{"formula": "InSbSe₂", "sg": "R3̄m", "xc": "r2SCAN+rVV10", "rms displacement of In along c at 298 K [angstrom]": 0.134, "rms displacement of In perpendicular to c at 298 K [angstrom]": 0.128, "rms displacement of Sb along c at 298 K [angstrom]": 0.137, "rms displacement of Sb perpendicular to c at 298 K [angstrom]": 0.134, "rms displacement of Se along c at 298 K [angstrom]": 0.114, "rms displacement of Se perpendicular to c at 298 K [angstrom]": 0.107}
{"formula": "CaZnSbF", "sg": "P4/nmm", "xc": "r2SCAN", "rms displacement of F along c at 298 K [angstrom]": 0.116, "rms displacement of F perpendicular to c at 298 K [angstrom]": 0.116}
{"formula": "BiCr₃(BO₃)₄", "sg": "R32", "xc": "r2SCAN+U", "rms displacement of Bi along c at 298 K [angstrom]": 0.078, "rms displacement of Bi perpendicular to c at 298 K [angstrom]": 0.072, "rms displacement of Cr along c at 298 K [angstrom]": 0.062, "rms displacement of Cr perpendicular to c at 298 K [angstrom]": 0.055, "rms displacement of B along c at 298 K [angstrom]": 0.076, "rms displacement of B perpendicular to c at 298 K [angstrom]": 0.063}
{"formula": "Cu₂Cr₃SnS₈", "sg": "R3̄m", "xc": "r2SCAN", "rms displacement of Cu along c at 298 K [angstrom]": 0.093, "rms displacement of Cu perpendicular to c at 298 K [angstrom]": 0.098, "rms displacement of Cr along c at 298 K [angstrom]": 0.076, "rms displacement of Cr perpendicular to c at 298 K [angstrom]": 0.078, "rms displacement of Sn along c at 298 K [angstrom]": 0.074, "rms displacement of Sn perpendicular to c at 298 K [angstrom]": 0.088}
{"formula": "ZrMn6Ge6", "sg": "P6/mmm", "xc": "r2SCAN", "rms displacement of Zr along c at 298 K [angstrom]": 0.067, "rms displacement of Zr perpendicular to c at 298 K [angstrom]": 0.068, "rms displacement of Mn along c at 298 K [angstrom]": 0.064, "rms displacement of Mn perpendicular to c at 298 K [angstrom]": 0.061, "rms displacement of Ge along c at 298 K [angstrom]": 0.060, "rms displacement of Ge perpendicular to c at 298 K [angstrom]": 0.075}
{"formula": "Fe₂Co₃", "sg": "I4/mmm", "xc": "r2SCAN", "rms displacement of Fe along c at 298 K [angstrom]": 0.059, "rms displacement of Fe perpendicular to c at 298 K [angstrom]": 0.058, "rms displacement of Co along c at 298 K [angstrom]": 0.058, "rms displacement of Co perpendicular to c at 298 K [angstrom]": 0.060}
{"formula": "K₂BiF₅", "sg": "Pnma", "xc": "r2SCAN", "u_rms(K) along a at 298 K [angstrom]": 0.144, "rms displacement u_rms of K along [010] at T = 298 K [angstrom]": 0.140, "rms displacement of K along c at 298 K [angstrom]": 0.144, "u_rms(Bi) along a at 298 K [angstrom]": 0.118, "rms displacement u_rms of Bi along [010] at T = 298 K [angstrom]": 0.091, "rms displacement of Bi along c at 298 K [angstrom]": 0.113}
{"formula": "Ba₃ScIrO₆", "sg": "R3̄c", "xc": "r2SCAN", "rms displacement of Ba along c at 298 K [angstrom]": 0.080, "rms displacement of Ba perpendicular to c at 298 K [angstrom]": 0.076, "rms displacement of Sc along c at 298 K [angstrom]": 0.067, "rms displacement of Sc perpendicular to c at 298 K [angstrom]": 0.065, "rms displacement of Ir along c at 298 K [angstrom]": 0.054, "rms displacement of Ir perpendicular to c at 298 K [angstrom]": 0.059}
{"formula": "Ca₂Sc₂Si₂O", "sg": "I4/mmm", "xc": "r2SCAN", "rms displacement of O along c at 298 K [angstrom]": 0.104, "rms displacement of O perpendicular to c at 298 K [angstrom]": 0.068}
{"formula": "ordered Sr₀.₅Ca₀.₅As", "sg": "P6̄2m", "xc": "r2SCAN+rVV10", "rms displacement of Sr along c at 298 K [angstrom]": 0.094, "rms displacement of Sr perpendicular to c at 298 K [angstrom]": 0.095, "rms displacement of Ca along c at 298 K [angstrom]": 0.098, "rms displacement of Ca perpendicular to c at 298 K [angstrom]": 0.096, "rms displacement of As along c at 298 K [angstrom]": 0.091, "rms displacement of As perpendicular to c at 298 K [angstrom]": 0.098}
{"formula": "LaMnF5", "sg": "C2/c", "xc": "r2SCAN+U", "u_rms(F) along a at 298 K [angstrom]": 0.163, "rms displacement u_rms of F along [010] at T = 298 K [angstrom]": 0.169, "rms displacement of F along c at 298 K [angstrom]": 0.172}
{"formula": "BiAlO3", "sg": "R-3", "xc": "r2SCAN+rVV10", "rms displacement of Bi along c at 298 K [angstrom]": 0.130, "rms displacement of Bi perpendicular to c at 298 K [angstrom]": 0.082, "rms displacement of Al along c at 298 K [angstrom]": 0.146, "rms displacement of Al perpendicular to c at 298 K [angstrom]": 0.064, "rms displacement of O along c at 298 K [angstrom]": 0.153, "rms displacement of O perpendicular to c at 298 K [angstrom]": 0.077}
{"formula": "NbIrS4", "sg": "Pmn21", "xc": "r2SCAN+rVV10", "u_rms(Ir) along a at 298 K [angstrom]": 0.054, "rms displacement u_rms of Ir along [010] at T = 298 K [angstrom]": 0.066, "rms displacement of Ir along c at 298 K [angstrom]": 0.079, "u_rms(Nb) along a at 298 K [angstrom]": 0.068, "rms displacement u_rms of Nb along [010] at T = 298 K [angstrom]": 0.073, "rms displacement of Nb along c at 298 K [angstrom]": 0.096}
{"formula": "Cs₂Se₃", "sg": "Cmc2₁", "xc": "r2SCAN+rVV10", "u_rms(Cs) along a at 298 K [angstrom]": 0.186, "rms displacement u_rms of Cs along [010] at T = 298 K [angstrom]": 0.156, "rms displacement of Cs along c at 298 K [angstrom]": 0.174, "u_rms(Se) along a at 298 K [angstrom]": 0.164, "rms displacement u_rms of Se along [010] at T = 298 K [angstrom]": 0.165, "rms displacement of Se along c at 298 K [angstrom]": 0.173}
{"formula": "MgNi₂AsO₆", "sg": "P1", "xc": "r2SCAN+U", "u_rms(Mg) along a at 298 K [angstrom]": 0.068, "rms displacement u_rms of Mg along [010] at T = 298 K [angstrom]": 0.070, "rms displacement of Mg along c at 298 K [angstrom]": 0.070, "u_rms(Ni) along a at 298 K [angstrom]": 0.058, "rms displacement u_rms of Ni along [010] at T = 298 K [angstrom]": 0.057, "rms displacement of Ni along c at 298 K [angstrom]": 0.059}
{"formula": "Na₄La₃CeS₈", "sg": "R3̄m", "xc": "r2SCAN+rVV10", "rms displacement of Na along c at 298 K [angstrom]": 0.126, "rms displacement of Na perpendicular to c at 298 K [angstrom]": 0.147, "rms displacement of La along c at 298 K [angstrom]": 0.110, "rms displacement of La perpendicular to c at 298 K [angstrom]": 0.082, "rms displacement of Ce along c at 298 K [angstrom]": 0.107, "rms displacement of Ce perpendicular to c at 298 K [angstrom]": 0.082}
{"formula": "MgPdTeO₆", "sg": "P3̄1c", "xc": "r2SCAN", "rms displacement of Mg along c at 298 K [angstrom]": 0.079, "rms displacement of Mg perpendicular to c at 298 K [angstrom]": 0.079, "rms displacement of Pd along c at 298 K [angstrom]": 0.062, "rms displacement of Pd perpendicular to c at 298 K [angstrom]": 0.050, "rms displacement of Te along c at 298 K [angstrom]": 0.063, "rms displacement of Te perpendicular to c at 298 K [angstrom]": 0.051}
{"formula": "Mn₂InCr₃Se₈", "sg": "R3̄m", "xc": "r2SCAN", "rms displacement of Se along c at 298 K [angstrom]": 0.093, "rms displacement of Se perpendicular to c at 298 K [angstrom]": 0.091}
{"formula": "Sr2HfO4", "sg": "P42/ncm", "xc": "r2SCAN", "rms displacement of Sr along c at 298 K [angstrom]": 0.072, "rms displacement of Sr perpendicular to c at 298 K [angstrom]": 0.093, "rms displacement of Hf along c at 298 K [angstrom]": 0.070, "rms displacement of Hf perpendicular to c at 298 K [angstrom]": 0.055, "rms displacement of O along c at 298 K [angstrom]": 0.096, "rms displacement of O perpendicular to c at 298 K [angstrom]": 0.105}
{"formula": "Li₃CrO₄", "sg": "P2₁2₁2₁", "xc": "r2SCAN+U", "u_rms(O) along a at 298 K [angstrom]": 0.105, "rms displacement u_rms of O along [010] at T = 298 K [angstrom]": 0.096, "rms displacement of O along c at 298 K [angstrom]": 0.097}
{"formula": "MnFeF₅", "sg": "C2/c", "xc": "r2SCAN+U", "u_rms(F) along a at 298 K [angstrom]": 0.143, "rms displacement u_rms of F along [010] at T = 298 K [angstrom]": 0.140, "rms displacement of F along c at 298 K [angstrom]": 0.162}
{"formula": "Ca₂PdF₆", "sg": "Cmce", "xc": "r2SCAN", "u_rms(F) along a at 298 K [angstrom]": 0.101, "rms displacement u_rms of F along [010] at T = 298 K [angstrom]": 0.103, "rms displacement of F along c at 298 K [angstrom]": 0.104}
{"formula": "Cd₂SnSiAs₄", "sg": "I4̄", "xc": "r2SCAN+rVV10", "rms displacement of As along c at 298 K [angstrom]": 0.108, "rms displacement of As perpendicular to c at 298 K [angstrom]": 0.102}
{"formula": "K2HI", "sg": "Pnma", "xc": "r2SCAN+rVV10", "u_rms(K) along a at 298 K [angstrom]": 0.175, "rms displacement u_rms of K along [010] at T = 298 K [angstrom]": 0.171, "rms displacement of K along c at 298 K [angstrom]": 0.184, "u_rms(H) along a at 298 K [angstrom]": 0.208, "rms displacement u_rms of H along [010] at T = 298 K [angstrom]": 0.216, "rms displacement of H along c at 298 K [angstrom]": 0.205}